First-principles data

1. In₂AlGaNAs₃ (Cm, No. 8): B3PW91 computed band gap 0.9 eV
2. Ag₂LiAsSe₄ (I-4, No. 82): r²SCAN hole mass (harmonic mean over directions) 0.396 m_e
3. Sn₂GeSi₂ (R-3m, No. 166), +0.8% biaxial strain in the (0001) plane: r²SCAN lowest optical phonon at the zone centre (negative if imaginary) 33.43 cm⁻¹
4. ScAlSe₂O₆F₂ (Pm, No. 6): r²SCAN formation energy -2.2 eV per atom